Computed values

TiEuSrO4 (I4mm, no. 107) by r2SCAN => average partial charge on strontium by Bader partitioning 1.58 e, average partial charge on europium by Bader partitioning 1.67 e, average partial charge on titanium by Bader partitioning 2.26 e, average partial charge on oxygen by Bader partitioning -1.38 e
Ga2PtMg6 (P-62m, no. 189) by r2SCAN => average partial charge on magnesium by Bader partitioning 1.48 e, average partial charge on platinum by Bader partitioning -3.83 e, average partial charge on gallium by Bader partitioning -2.53 e
RhYGe3 (Pmn21, no. 31) by r2SCAN => average partial charge on yttrium by Bader partitioning 1.71 e, average partial charge on rhodium by Bader partitioning -0.93 e, average partial charge on germanium by Bader partitioning -0.26 e
AuZr2N (Cmcm, no. 63) by r2SCAN => average partial charge on zirconium by Bader partitioning 1.65 e, average partial charge on gold by Bader partitioning -1.31 e, average partial charge on nitrogen by Bader partitioning -1.99 e